Q: What does r²SCAN give for orthorhombic calcium chromate(VI) (CaCrO4) (space group Cmcm, No. 63)?
A: The calculated smallest direct band-gap energy E_g,dir is 2.58 eV.

Q: What does HSE give for AlVO3 (space group P-1)?
A: The calculated smallest direct band-gap energy E_g,dir is 2.99 eV.

Q: What does r2SCAN+rVV10 give for monoclinic K2PmErTe4 (space group P2/m, No. 10) (remark: 4f levels left out)?
A: The calculated smallest direct band-gap energy E_g,dir is 1.51 eV, the calculated electronic band gap E_g with SOC included is 1.21 eV and the calculated minimum direct band gap with spin-orbit coupling is 1.21 eV.

Q: What does HSE give for LiAgRhF6 (space group P-31c)?
A: The calculated smallest direct band-gap energy E_g,dir is 0.56 eV.

Task: estimate the HSE result for monoclinic KNa3Ag2As2 (space group Pm, No. 6).
Answer: calculated smallest direct band-gap energy E_g,dir 1.52 eV and calculated electronic band gap E_g with SOC included 1.18 eV

Task: estimate the r²SCAN result for trigonal BaBiRuO6 (space group P312, No. 149).
Answer: calculated smallest direct band-gap energy E_g,dir 1.00 eV and calculated electronic band gap E_g with SOC included 0.94 eV

Task: estimate the HSE result for cubic (NH4)2NaAlF6 (space group Fm-3m, No. 225).
Answer: calculated smallest direct band-gap energy E_g,dir 9.07 eV and calculated electronic band gap E_g with SOC included 9.06 eV

Task: estimate the r2SCAN+rVV10 result for hexagonal K4Na2AsP (space group P-6m2, No. 187).
Answer: calculated smallest direct band-gap energy E_g,dir 0.70 eV

Q: What does r²SCAN give for orthorhombic SrLa2TiN4 (space group Cmcm, No. 63)?
A: The calculated smallest direct band-gap energy E_g,dir is 1.50 eV.

Q: What does r2SCAN+rVV10 give for cubic KTaI6 (space group F-43m, No. 216)?
A: The calculated smallest direct band-gap energy E_g,dir is 1.02 eV and the calculated electronic band gap E_g with SOC included is 0.80 eV.

Q: What does HSE give for triclinic BaTaV2O8 (space group P1, No. 1)?
A: The calculated smallest direct band-gap energy E_g,dir is 2.02 eV and the calculated electronic band gap E_g with SOC included is 1.87 eV.

Q: What does r²SCAN give for monoclinic FrSi(P2O7)F (space group P2_1, No. 4)?
A: The calculated smallest direct band-gap energy E_g,dir is 5.88 eV, the calculated electronic band gap E_g with SOC included is 5.88 eV and the calculated minimum direct band gap with spin-orbit coupling is 5.88 eV.